Simulation summary

Calculations on tetragonal Hf8Ge3Si5O32 (P-4) with HSE06 yield a calculated fundamental gap including spin–orbit effects of 6.48 eV.